With CCSD(T)//ωB97X-D3(BJ), we obtain for the gas-phase ion-pair formation e⁻ + nPrNH2 → NH2CH2CH2⁺ (rearranged) + CH3⁻ + e⁻ (parent molecule: propylamine) (remark: not checked against measurements) a 0 K thermochemical threshold energy of 8.98 eV. Calculations on the reaction (Cp)* → CHCHCHCHCH* on N/Ti-terminated TiN(100) with optB88-vdW//rev-vdW-DF2 (remark: the same calculation in rev-vdW-DF2 missed its lab check) yield a reaction barrier measured from the adsorbed reactant of 2.40 eV. With CCSD(T)//ωB97X-D3(BJ), we obtain for the gas-phase dissociative ionization e⁻ + PtOF2 → PtF2 + O⁺ + 2 e⁻ (remark: not checked against measurements) a 0 K thermochemical threshold energy of 15.92 eV. With r2SCAN, we obtain for Ge (Fd-3m) with As on 0.463% of the Ge sites (2.0×10²⁰ cm⁻³) (periodic array of neutral dopants, at the undoped r2SCAN lattice, no spin-orbit coupling, conduction band edge taken at L) (remark: the same calculation in HSE06 missed its lab check) an optical band gap widening of the undoped host with the same number of electrons in the rigid-band model of 0.300 eV, an optical effective mass of the undoped host in the rigid-band approximation at the same electron concentration of 0.135 m₀ and an unscreened ħω_p (undoped host, rigid bands, same electron concentration) of 1.44 eV.